DFT-r2SCAN gives triclinic LaFeTcO6 (space group P1) a mass density of 5.68 g/cc, an atomisation energy per atom of 5.67 eV per atom and a total density of states (TDOS) at EF of 0.24 per eV per atom. DFT-HSE06 predicts that Lu3YN4 (space group R-3m) has a computed minimum direct energy gap of 1.57 eV. DFT-r2SCAN predicts that orthorhombic Hf4CuSi2 (space group Cmmm) has a mass density of 11.48 g/cc, an atomisation energy per atom of 5.98 eV per atom and a total density of states (TDOS) at EF of 0.36 per eV per atom. DFT-HSE06 gives Tl2Pt3S4 (space group P2/m) a computed band gap Eg of 0.81 eV. r2SCAN+rVV10 gives monoclinic LiGa2IBr6 (space group P21) a mass density of 3.68 g/cc, an energy above the lowest-energy combination of other phases of 38 meV per atom and an atomisation energy per atom of 2.81 eV per atom. DFT-r2SCAN predicts that cubic LuURh2 (space group Fm-3m) has a magnetic moment of 0.56 μB/atom. the learned potential PET-MAD, at its own relaxed structure and not DFT's gives orthorhombic Lu2InF7 (space group Cmm2) an equilibrium volume predicted by a machine-learned interatomic potential of 16.55 Å3/atom, an E_f (MLIP energies, MLIP-relaxed geometries) of -3.871 eV per atom and a ML-potential decomposition energy (negative if stable, all structures relaxed with the same potential) of 33 meV per atom. DFT-r2SCAN predicts that tetragonal RbCrF3 perovskite has a formation energy of -2.89 eV per atom. r2SCAN+rVV10 predicts that monoclinic CsCu3Se2 (space group C2/m) has a formation energy of -0.53 eV per atom. HSEsol gives NbS4 (space group P-1) a V/N of 22.4 Å3/atom. DFT-r2SCAN gives orthorhombic ScMo2N4 (space group Pnnm) a formation energy of -1.02 eV per atom. DFT-PBE predicts that monoclinic Mn3NiP4 (space group Pm) has a maximum atomic magnetic moment μ_max of 0.49 Bohr magnetons, a magnetization of 0.00 T, a Fermi-level spin polarization magnitude of 0.0 % and a FM stabilisation energy against the most favourable competing order of -88 meV per magnetic atom. DFT-r2SCAN predicts that tetragonal KSrNbTcO6 (space group P4mm) has a formation energy of -2.61 eV per atom. DFT-r2SCAN gives monoclinic Ba2Cd(CN)6 (space group C2) a magnetic moment of 0.00 μB/atom. r2SCAN+rVV10 predicts that orthorhombic Rb2AgInBr6 (space group Pmc21) has a V/N of 30.9 Å3/atom. r2SCAN+rVV10 gives orthorhombic CsCu2GaSe3 (space group Ama2) a formation energy of -0.66 eV per atom.